glassy Ga2O3, hydroxyl's O at interstitial H (charge +1) | LAK with a full core hole on r²SCAN geometries (remark: such values missed their lab check; a learned potential made the glass; some sites include a lasting rearrangement of the glass) | O K-edge XAS onset energy averaged over 16 sites (at a cross section of 0.25 Mb, broadened by 1 eV, aligned to the experimental ZnO peak) 534.14 eV | lowest site-resolved O K-edge NEXAFS onset (16 sites, threshold of 0.25 Mb, spectra broadened by 1 eV and calibrated to the experimental peak of ZnO) 533.62 eV | maximum O K-edge absorption onset over 16 sites (cross-section threshold 0.25 Mb, 1 eV broadening, calibrated to the measured ZnO peak) 534.60 eV | SD (1σ) of the O K-edge XANES onset energy over 16 sites 0.29 eV | mean O K-edge centroid energy for 16 sites (528–548 eV window, 1 eV broadening, calibrated against the experimental ZnO peak) 539.68 eV | lowest O K-edge XAS centroid among 16 sites (528–548 eV window, 1 eV broadening, aligned to the experimental peak of ZnO) 539.23 eV
Ca5Ag3 intermetallic (I4/mcm), r2SCAN lattice parameters and atomic positions | LAK + Boltzmann transport with a constant relaxation time (remark: the same calculation in r2SCAN missed its lab check on Hall coefficients for a constant mean free path) | ordinary low-field Hall coefficient RH for B ∥ a at 295 K (negative for electrons) -9.81 ×10⁻¹⁰ m³/C | low-field ordinary Hall coefficient RH at 295 K for B ∥ c -5.22 ×10⁻¹⁰ m³/C | direction-averaged initial slope dρ_H/dB of the ordinary Hall resistivity at 295 K (negative if electron-like) -8.28 ×10⁻¹⁰ m³/C
vacant O site in low-density amorphous InGaZnO4 (mass density 5.53 g/cm³), mean value over the sites | r2SCAN (remark: a learned potential made the glass; not checked against measurements; the RPA puts such levels lower in energy; some of its traps are shallow in r2SCAN, and may ionise in a larger cell) | trap depth Ec − Et (0/2+) -0.13 eV | trap depth below EC of the (+2/0) level, after any downhill migration hop in each charge state -0.23 eV | +2/0 transition level below the conduction band, with both charges kept at one site -0.05 eV
RhBi3 (Pnma), r2SCAN structure, axes b < a < c | r2SCAN (remark: without dispersion, so weakly bound layers or chains may lie too far apart) | ballistic-limit conductance per cross-sectional area, current crossing the (001) plane 0.287 ×10¹⁵ S/m² | ballistic-limit conductance per cross-sectional area, current crossing the (100) plane 0.258 ×10¹⁵ S/m² | ballistic-limit conductance per cross-sectional area, current crossing the (010) plane 0.424 ×10¹⁵ S/m² | ballistic-limit conductance per cross-sectional area, current crossing the (110) plane 0.402 ×10¹⁵ S/m² | ballistic-limit conductance per cross-sectional area, current crossing the (101) plane 0.280 ×10¹⁵ S/m² | ballistic-limit conductance per cross-sectional area, current crossing the (011) plane 0.408 ×10¹⁵ S/m²
CH2NH2* → CH2* + NH2* on the Mo/N-terminated β-Mo2N(001) surface | RPBE//rev-vdW-DF2 (remark: not checked against measurements; the program warned about an electronic state) | ΔE of reaction with adsorbates at infinite separation -0.36 eV
the gas-phase dissociative electron attachment e⁻ + CH2OMe → CH3OCH + H⁻, parent molecule: methoxymethyl radical | r²SCAN-D4//ωB97X-D3(BJ) (remark: not checked against measurements) | thermochemical threshold Eth(0 K) 3.01 eV
N on O's site in amorphous In-Ga-Zn oxide (In:Ga:Zn = 2:3:1), at an O site originally bonded to Ga at 1.94 Å, Ga at 2.06 Å, In at 2.23 Å, In at 2.37 Å | DD-PBE0 (remark: a learned potential made the glass; not checked against measurements, and a related check on crystals missed; one site in one model) | trap depth Ec − Et (−/+) 1.19 eV | trap level Et − Ev (−/+) 2.33 eV
the gas-phase dissociative electron attachment e⁻ + GaBr3(py) → GaBr2(py) + Br⁻, py: pyridine | r²SCAN-D4//ωB97X-D3(BJ) (remark: not checked against measurements) | thermochemical threshold Eth(0 K) 0.46 eV
a shorted capacitor of wurtzite AlN (0001) between Pd(111) electrodes, 8 cation planes thick, fcc Pd strained to fit the film, abrupt single-domain model | PBEsol with a finer k-mesh on r²SCAN+rVV10 geometries (remark: the same calculation in r2SCAN+rVV10 missed its lab check; includes any change in the interface's bonding) | ΔΦB for electrons (P away from electrode − P toward electrode) 0.35 eV
Si(110), with one H on each top Si atom, etch step (*Si)(*SiH)2SiH + HF(g) + H2O(g) → (*SiH)2SiHF + *SiH + H2O(g) (HF breaking the Si-Si back bond, with H2O as the proton's relay), 1.25 nm² cell | HSE06-D3(BJ)//r²SCAN+rVV10 with a CCSD(T) cluster correction (remark: r2SCAN+rVV10 missed its lab check on barriers; a higher saddle may lie on the way; the saddle covers only part of the step) | reaction barrier measured from the adsorbed initial state 1.92 eV | TS energy relative to isolated reactants 1.34 eV | energy barrier for the back reaction from the adsorbed product complex 2.09 eV
amorphous In-Ga-Zn-O (In:Ga:Zn = 4:2:3), O atom (bonded to 2 In and 1 Ga; 3.28 Å from the defect) at an O vacancy holding one H (charge -1; as H on metal; the missing O was bonded to 3 In and 1 Zn; nearest metals In at 1.9 Å, In at 2.2 Å, In at 2.2 Å, In at 2.4 Å and Zn at 2.9 Å) | HSE06 on r²SCAN geometries (remark: such values missed their lab check; a learned potential made the glass; it may ionize in a larger cell; metals trap two of the electrons, and in HSE06 such forms are almost never as stable as charge +1) | ¹⁷O C_Q 5.42 MHz
isolated W atom on pristine W2N(001) (tetragonal, prototype β-Mo2N) | r²SCAN+rVV10 (remark: this method missed its lab check on barriers; the adatom is metastable, as it's lower once it enters or rearranges the surface; it may sink or react before it hops; the slab's magnetism may be an artefact; the surface is metastable, as it has a lower form) | Ed (hopping, easiest direction) 1.377 eV
conversion of CH3COOH and SiF2(OH)(OSiH3) to SiF2(OH)(OC(O)(CH3)) and SiH3(OH) in aqueous medium, in pure water, 1 M undissociated molecules, continuum solvation only | r²SCAN-D4/SMD//B3LYP-D4 (remark: checked against only a few measurements) | change in Gibbs energy on reaction at 25 °C 34.0 kJ/mol
gas-phase pre-insertion complex of MoOCl4 and SiF2 leading to MoO(SiClF2)Cl3, spin singlet | PBE0-D3(BJ)//ωB97X-D3(BJ) (remark: not checked against measurements) | ΔH_298 with respect to the isolated reactants -30.0 kJ/mol
O at the coincidence interface of Ru(0001) with bcc Ta(110), 1 solute per 0.76 nm², 6:5 surface unit cell match, twist angle 19.5°, Ta strain 0.2% and -1.8% | r2SCAN (remark: not checked against measurements; an idealized interface, with no sites tried inside the Ta; the conductor would break within itself first) | free-surface segregation energy from an interstitial site in bulk Ru (negative if bound) (solute on the Ta fracture surface) -6.41 eV
hydrogenated amorphous SiC with 42 atomic percent hydrogen (simulated as Si40C44H60), reaction Si-CH3 + NH3 → Si-NH2 + CH4 of one molecule with one Si-CH3 bond, at one 1.86 Å bond picked for a low product, with the attacked Si bonded to 4 C, and the leaving C to 3 H and 1 Si at angles of 107°, 113° and 114° to the bond | r²SCAN+rVV10 (remark: this method missed its lab check on reaction energies; the glass is a bond-switching model) | reaction free energy ΔG (T = 25 °C, p = 1 bar for each gas, byproduct desorbed into the gas) -0.82 eV | reaction free energy ΔG (T = 400 °C, p = 1 bar for each gas, byproduct desorbed into the gas) -0.79 eV | reaction free energy ΔG (T = 900 °C, p = 1 bar for each gas, byproduct desorbed into the gas) -0.75 eV
isolated neutral Li–Ag atom pair, lowest state found, referenced to the free atoms | scalar-relativistic r²SCAN (remark: not checked against measurements) | pair interaction energy at an interatomic distance of 1.4 Å 3.842 eV | pair interaction energy at an interatomic distance of 1.5 Å 2.024 eV | pair interaction energy at an interatomic distance of 1.6 Å 0.765 eV | pair interaction energy at an interatomic distance of 1.8 Å -0.737 eV | pair interaction energy at an interatomic distance of 2 Å -1.456 eV
HfO2(-111) (monoclinic, hydroxylated, 2.3 terminal OH nm⁻² + 2.3 bridging OH nm⁻²), Hf atom (in C13H17Hf; bonded to 11 C, and to O of the surface) of the adsorbed product of the step O-H* + Hf(MeCp)2Me(OMe) → O-Hf(MeCp)2Me* + MeOH, at a coverage of 0.76/nm² | r²SCAN ΔSCF on r²SCAN+rVV10 geometries (remark: not checked against measurements; the product may have lower forms; less sure for a transition metal in a compound) | core-level Hf 4f7/2 binding-energy shift (relative to Hf bonded to O and 11 C in gaseous Hf(MeCp)2Me(OMe)) -0.25 eV | initial-state part of the Hf 4f7/2 shift (relative to Hf bonded to O and 11 C in gaseous Hf(MeCp)2Me(OMe)) 0.70 eV | final-state (screening) part of the Hf 4f7/2 shift (relative to Hf bonded to O and 11 C in gaseous Hf(MeCp)2Me(OMe)) -0.95 eV
hcp Ru(0001) / D023 Al3Zr(114) junction, bottom-up sequence, lattice matching 28:3 (surface cells), largest strain 1.1%, in-plane rotation of close-packed rows 13° per successive crystal | PBEsol (remark: the same calculation in r2SCAN missed its lab check; an idealized interface) | interfacial work of adhesion, Al3Zr overlayer on Ru 4.07 J m⁻²
amorphous HfO2 between TaN(001) electrodes, O atom (bonded to 3 Hf at 2.07 to 2.21 Å; 4.2 Å into the amorphous HfO2 from the electrode's outer plane) in a stack | PBEsol ΔSCF on r²SCAN geometries (remark: atoms' shifts narrowly missed their lab check; one small model of the interface; the shift's zero is unsure by a few tenths of an eV) | O 1s core-electron binding energy shift (ΔCEBE), zeroed at the mean for amorphous HfO2 lying 3 to 5.5 Å from the metal 0.05 eV | O 1s ΔBE (initial state only, vs. the a-HfO2 average taken 3–5.5 Å from the metal) 0.02 eV | ΔBE(O 1s) from final-state screening (vs. a-HfO2 average at 3–5.5 Å from the metal) 0.03 eV
gaseous Ta(SH)5⁺, doublet, cation of: pentakis(sulfanyl)tantalum | ωB97X-D3(BJ) | minimum center–ligand bond length r(Ta–S) 2.307 Å | maximum Ta–S distance (central atom to ligand) 2.503 Å | minimum bond angle θ(S–Ta–S) 64 degrees | max. bond angle S-Ta-S 144 degrees
3C-SiC crystal (F-43m) with 1.8×10²¹ arsenic atoms per cubic centimeter incorporated on 3.7% of its carbon sites, periodic neutral impurities, r2SCAN lattice of the undoped host, spin-orbit coupling neglected | HSE06 on r²SCAN geometries (remark: not checked against measurements) | no. of mobile electrons per dopant atom 1 | theoretical undoped host band gap 2.224 eV
OH-terminated amorphous Al2O3 (7.2 OH nm⁻²), reaction O-H* + BCl3 → O-BCl2* + HCl, 1.11 nm² supercell, gas pressure 10 Pa | transition-state theory on ωB97M-V//r²SCAN+rVV10 (remark: r2SCAN+rVV10 missed its lab check on sticking probabilities; a lower path may exist; includes a surface proton's move; one patch of a glass that a learned potential made; other bonds change too; the saddle may be that of another motion; the slab has a lower form; with estimated vibrations) | log10 of the site-normalized net reaction rate in s⁻¹ at 150 °C, with competing channels neglected 4.3 | log10 of the site-normalized net reaction rate in s⁻¹ at 250 °C, with competing channels neglected 4.3 | log10 of the site-normalized net reaction rate in s⁻¹ at 350 °C, with competing channels neglected 4.3 | log10 of the site-normalized net reaction rate in s⁻¹ at 450 °C, with competing channels neglected 4.3
hydroxylated hexagonal La2O3(0001) (10.0 OH/nm²), reaction SiMe3(NMe2) → SiMe3* + NMe2* (with further changes of bonds; SiMe3(NMe2) = (dimethylamino)trimethylsilane), 1.20 nm² supercell, gas pressure 10 Pa | transition-state theory on ωB97M-V//r²SCAN+rVV10 (remark: r2SCAN+rVV10 missed its lab check on sticking probabilities; the slab has a lower form; the surface has many forms, and lower ones may exist; with estimated vibrations) | log10 of the forward rate constant from the adsorbed state (s⁻¹) at 250 °C 0.2